Computed values

SOGGA11 gives Cd6HgTe7 (R3m) a calculated lowest direct band-gap energy E_dir of 1.099 eV.
AM05 gives Al3Hf2W (R-3m) (under uniaxial strain of -1.5% in the [0001] direction) an average volume per atom of 17.0 Å3/atom.
HISS gives Cd8CuPt3 (Pm-3m) a calculated bandgap energy of 0.00 eV.
SCAN gives GaISe (P21/m) a conduction-band effective mass of 0.39 m_0.
LDA (VWN) predicts that ordered W1.5Mo1.5Pt (P-4m2) has a near-Fermi-level density of states (DOS, window half-width ≈ 0.2 eV) of 0.819 states/eV per atom.
HSE06 predicts that AuCl2HK4 (P2/m) has a frequency of the lowest Γ-point optical mode (negative values denote imaginary frequencies) of 36.72 1/cm.
PET-OMAD-S (machine-learned potential) gives PdAuZn (I4mm) (+0.75% biaxial strain in the (001) plane) (remark: without LO-TO splitting) a highest-frequency Γ mode without LO–TO splitting of 199 1/cm.
PBEsol gives BeS2Zn (Pmn21) a frequency of the lowest Γ-point optical mode (negative values denote imaginary frequencies) of 83.66 1/cm, a one-third of the trace of the high-frequency dielectric tensor of 5.751, an average lattice thermal conductivity at 300 K of 20.78 W m⁻¹ K⁻¹, an average κ_L at 300 K (isotopically pure) of 21.88 W m⁻¹ K⁻¹ and an isotropically averaged refractive index n(λ → ∞) of 2.398.
r2SCAN gives Al3RhRu4Ti2 (P4mm) an average volume per atom of 13.8 Å3/atom.
PET-MAD-S 1.6 (machine-learned potential) predicts that FrRb3Br4 (Cmmm) has an average volume per atom of 44.9 Å3/atom.
r2SCAN predicts that Ti3Co2Cu (P-3m1) has a magnetic moment per atom of 0.15 μB per atom.
rVV10 gives Ga6SSe5 (P3m1) (under uniaxial strain of +0.8% in the [1-100] direction) a frequency of the lowest Γ-point optical mode (negative values denote imaginary frequencies) of 16.17 1/cm.
PBEsol gives Tl2PtCl6 (Fm-3m) a Poisson's ratio (Hill) of 0.297, a longitudinal sound speed in the polycrystalline material of 2.339 km s⁻¹, a polycrystalline transverse sound velocity of 1.257 km s⁻¹ and a θ_D from the mean sound velocity of 142.5 K.
PBEsol gives TaAlPt3 (Cmcm) (on the lattice of TaAlRu3) a near-Fermi-level density of states (DOS, window half-width ≈ 0.2 eV) of 0.433 states/eV per atom.
PBEsol gives Al2GaN2P (P21) (remark: doubtful) a conduction-band effective mass of 0.41 m_0.
r2SCAN gives InMo2Sn3 (Fmm2) an average volume per atom of 20.9 Å3/atom.